Simulation summary

| crystal | symmetry | method | result |
|---|---|---|---|
| PbNiF4 | C2/c | r2SCAN+U | atomic volume 13.4 Å³/atom |
| K3FeO4 | Pnma | r2SCAN+U | formation energy per atom -1.53 eV per atom |
| Ag3VS4 | P-43m | PBEsol | magnetic moment per atom 0.00 Bohr magnetons per atom |
| EuYIF4 | P4/nmm | r2SCAN | mass per unit volume 5.20 g/cm3; decomposition energy (negative if stable) 72 meV per atom; E_coh per atom 5.38 eV per atom |
| RbCr3O8 | C2/m | r2SCAN | mass per unit volume 3.28 g/cm3; decomposition energy (negative if stable) -39 meV per atom; E_coh per atom 4.89 eV per atom |
| CoAl2F9 | P-3m1 | r2SCAN+U | volume increase of the Li-filled structure relative to the unfilled host -3.6 %; V_avg for Li intercalation 4.55 V; average Li binding energy at interstitial sites 4.55 eV per atom; number of Li atoms inserted per formula unit 1; energy above competing phases after full Li insertion 67 meV per atom |
| Li2ZnTiO4 | P4/nmm | r2SCAN | atomic volume 9.0 Å³/atom |
| MnFeNiH3 | Cmmm | r2SCAN | largest atom-resolved magnetic moment 2.85 μ_B; magnetization 1.78 T; absolute spin polarisation at the Fermi level 38 %; energy by which FM order is favored over the best competing order 62 meV per magnetic atom |